Computed values

compound  case  theory  remark  quadrupole coupling C_Q of ¹⁷O [MHz]  field-gradient asymmetry η
low-density amorphous InGaZnO₄ (4.75 g/cm³)  O atom (bonded to 2 In, 1 Ga and 1 Zn at 1.85 to 2.37 Å), quenched structure 5, no defects  r²SCAN  such values missed their lab check; a learned potential made the glass  -2.19  0.70